When the reaction Al(C2H5)F2* → Al(C2H5)F* + F* on Al-terminated Al3Ti(110) is calculated with harmonic transition-state theory on optB88-vdW//rev-vdW-DF2 (remark: the same calculation in rev-vdW-DF2 missed its lab check on barriers), the log10 of the forward rate constant in s⁻¹ (200 °C) is 6.8, the log10 of the forward rate constant in s⁻¹ (300 °C) is 8.0, the log10 of the forward rate constant in s⁻¹ (400 °C) is 8.7, the log10 of the backward rate constant in s⁻¹ (300 °C, per site at unit coverages) is 11.7 and the log10 of the reaction probability per collision from the gas (300 °C) is 0.0. We ran harmonic transition-state theory on optB88-vdW//rev-vdW-DF2 on the Mo(110) surface reaction step Zn(C2H5)2(s) + MoO2Br2(s) → Zn(C2H5)2Br(s) + MoO2Br(s), with (s) denoting an adsorbed surface species (remark: the same calculation in rev-vdW-DF2 missed its lab check on barriers; no saddle, and the path may rise further; a reactant or product has no intact minimum) and found that its log10 of the forward rate constant in s⁻¹ (200 °C, per site at unit coverages) is 3.3, its log10 of the forward rate constant in s⁻¹ (300 °C, per site at unit coverages) is 4.8 and its log10 of the forward rate constant in s⁻¹ (400 °C, per site at unit coverages) is 5.8. We ran harmonic transition-state theory on RPBE//rev-vdW-DF2 on the reaction PtF6* + SiI3* → PtF5* + SiFI3* on Si-terminated PtSi(011) (axes b < a < c) (remark: a pose with a barely broken bond is lower; no saddle, as the path falls straight to the products; further bonds break past the saddle) and found that its log10 of the forward rate constant in s⁻¹ (200 °C, per site at unit coverages) is 12.4, its log10 of the forward rate constant in s⁻¹ (300 °C, per site at unit coverages) is 12.5, its log10 of the forward rate constant in s⁻¹ (400 °C, per site at unit coverages) is 12.5 and its log10 of the backward rate constant in s⁻¹ (300 °C, per site at unit coverages) is 4.6. When the reaction hfac* + CH3CH2OH* → Hhfac* + CH3CH2O* on Rh(111) (Hhfac: hexafluoroacetylacetone (enol), hfac: hexafluoroacetylacetonate) is calculated with harmonic transition-state theory on optB88-vdW//rev-vdW-DF2 (remark: the same calculation in rev-vdW-DF2 missed its lab check on barriers; a lower minimum lies just before the saddle), the log10 of the forward rate constant in s⁻¹ (200 °C, per site at unit coverages) is 10.9, the log10 of the forward rate constant in s⁻¹ (300 °C, per site at unit coverages) is 11.0 and the log10 of the forward rate constant in s⁻¹ (400 °C, per site at unit coverages) is 11.0. We ran harmonic transition-state theory on r²SCAN+rVV10//rev-vdW-DF2 on decomposition of adsorbed CH2CHCH2 to adsorbed CH2CH and adsorbed CH2 on Co/Si-terminated CoSi(100) (remark: the same calculation in rev-vdW-DF2 missed its lab check on barriers; the barrier may be too low, as DFT didn't follow the whole path; the slab's lower magnetic state isn't used) and found that its log10 of the forward rate constant in s⁻¹ (200 °C) is 1.4, its log10 of the forward rate constant in s⁻¹ (300 °C) is 3.5, its log10 of the forward rate constant in s⁻¹ (400 °C) is 4.9 and its log10 of the backward rate constant in s⁻¹ (300 °C, per site at unit coverages) is 6.3. We ran harmonic transition-state theory on rev-vdW-DF2 on CHCC* → CH* + C2* on Ni-terminated δ-Ni2Si(100) (b < a < c) (remark: this method missed its lab check on barriers) and found that its log10 of the forward rate constant in s⁻¹ (200 °C) is -2.0, its log10 of the forward rate constant in s⁻¹ (300 °C) is 0.6, its log10 of the forward rate constant in s⁻¹ (400 °C) is 2.4 and its log10 of the backward rate constant in s⁻¹ (300 °C, per site at unit coverages) is 4.4. When the reaction CH2CHCH* → CHCHCH* + H* on Co(0001) is calculated with harmonic transition-state theory on optB88-vdW//rev-vdW-DF2 (remark: the same calculation in rev-vdW-DF2 missed its lab check on barriers), the log10 of the forward rate constant in s⁻¹ (200 °C) is 9.6, the log10 of the forward rate constant in s⁻¹ (300 °C) is 10.3, the log10 of the forward rate constant in s⁻¹ (400 °C) is 10.7 and the log10 of the backward rate constant in s⁻¹ (300 °C, per site at unit coverages) is 8.7. We ran harmonic transition-state theory on r²SCAN+rVV10//rev-vdW-DF2 on the reaction ScI* → Sc* + I* on Al/Sc-terminated Al3Sc(111) precovered with 13.8 Al per nm² (lateral cell area: 1.16 nm²) (remark: the same calculation in rev-vdW-DF2 missed its lab check on clean surfaces' barriers; the saddle has no imaginary mode on a rigid slab) and found that its log10 of the forward rate constant in s⁻¹ (200 °C) is 0.3, its log10 of the forward rate constant in s⁻¹ (300 °C) is 2.4, its log10 of the forward rate constant in s⁻¹ (400 °C) is 4.0 and its log10 of the backward rate constant in s⁻¹ (300 °C, per site at unit coverages) is 12.2. When detachment of CH3C(CH)C(CH2)CH3 from the Ru adatom of Ru(CH3C(CH)C(CH2)CH3)* on Ru(10-11), with CH3C(CH)C(CH2)CH3 remaining on the surface is calculated with harmonic transition-state theory on RPBE//rev-vdW-DF2, the log10 of the forward rate constant in s⁻¹ (200 °C) is 6.9, the log10 of the forward rate constant in s⁻¹ (300 °C) is 7.9, the log10 of the forward rate constant in s⁻¹ (400 °C) is 8.5 and the log10 of the backward rate constant in s⁻¹ (300 °C, per site at unit coverages) is 6.9. We ran harmonic transition-state theory on RPBE//rev-vdW-DF2 on the reaction CH3C(CH2)(CH3)N* → CH3C(CH2)CH3* + N* on Si-terminated tetragonal WSi2(112) and found that its log10 of the forward rate constant in s⁻¹ (200 °C) is 9.5, its log10 of the forward rate constant in s⁻¹ (300 °C) is 10.3, its log10 of the forward rate constant in s⁻¹ (400 °C) is 10.9 and its log10 of the backward rate constant in s⁻¹ (300 °C, per site at unit coverages) is 9.4. We ran harmonic transition-state theory on r²SCAN+rVV10//rev-vdW-DF2 on the surface dissociation step CH3CH2CH3* + * → CH3CH2CH2* + H* on N/Ti-terminated TiN(100) (remark: the same calculation in rev-vdW-DF2 missed its lab check on barriers) and found that its log10 of the forward rate constant in s⁻¹ (200 °C) is -2.6, its log10 of the forward rate constant in s⁻¹ (300 °C) is -0.1, its log10 of the forward rate constant in s⁻¹ (400 °C) is 1.7, its log10 of the backward rate constant in s⁻¹ (300 °C, per site at unit coverages) is 6.9 and its log10 of the reaction probability per collision from the gas (300 °C) is -12.0. We ran harmonic transition-state theory on RPBE//rev-vdW-DF2 on *Mo(NH)(OH) + *H → *Mo(NH) + *H2O over Mo/N-terminated β-phase Mo2N(001) (remark: probably too high; only an estimate, as no saddle converged) and found that its log10 of the forward rate constant in s⁻¹ (200 °C, per site at unit coverages) is -11.9, its log10 of the forward rate constant in s⁻¹ (300 °C, per site at unit coverages) is -7.0 and its log10 of the forward rate constant in s⁻¹ (400 °C, per site at unit coverages) is -3.6.